At the HSE12 level, Sc3Cu3SiGe2 [P31m] shows a density of states N(E) averaged over approximately EF ± 0.4 eV of 0.103 states/eV per atom.